First-principles data

triclinic In<sub>4</sub>AsPO<sub>10</sub> (space group No. 1), point defect V<sub>O</sub><sup>0</sup> (site 5 of 10), 32-atom cell / HSEsol / calculated largest energy gap near the Fermi level 2.432 eV / calculated E<sub>LUMO</sub> − E<sub>HOMO</sub> 2.432 eV